Computed values

Task: estimate the B3PW91 result for monoclinic Zr2HfSSe5 [Cm, monoclinic] (remark: doubtful: it includes the strain energy of another functional's geometry).
Answer: mixing energy relative to Zr3SSe5 and Hf3SSe5 in the P31m structure 0.232 meV/atom